First-principles data

- an O vacancy near the interface of SiO2 on Si3N4, 1.5 Å into the amorphous SiO2 from interface 1, at a site bonded to 2 Si: r²SCAN (remark: one site in one model; shallow levels aren't counted; includes a wider rearrangement of the stack) charge state stable throughout the band gap of amorphous Si₃N₄ 0.00 e